First-principles data

crystal  space group  theory  remark  top zone-centre optical mode [cm^-1]
RbFeSe₂ (rubidium iron selenide)  I4̄m2  DFT-r2SCAN  not the ground state; doubtful: it relaxed to a cell whose proportions differ from the given one's by over 8%; without LO-TO splitting  256
intermetallic Ta₃MoW₄  P4/mmm  PET-OMAD-S (machine-learned potential)  without LO-TO splitting  237
MoVS₃Te  P3m1  r²SCAN+D3(BJ)  without LO-TO splitting  456
Al₃NbO₇ (aluminum niobium oxide)  Cmcm  r²SCAN+D3(BJ)-ATM  without LO-TO splitting  1117